Crystal; Space group; Method; Remark; Result
tetragonal PrRuSi (0 0 1) surface; P4/nmm; RPBE; -; "dissociative adsorption barrier of gas-phase H2 (RPBE) 0.36 eV; RPBE dissociative adsorption energy of H2 (adjacent fragments) -0.17 eV; transition-state energy ETS for dissociative adsorption of H2 with the RPBE functional 0.36 eV"
cubic CMn3Sn (1 0 0) surface; Pm-3m; RPBE; on the Mn2C side of (100), nearest to Mn; "dissociative adsorption barrier of gas-phase H2 (RPBE) 0.24 eV; RPBE dissociative adsorption energy of H2 (adjacent fragments) -0.40 eV"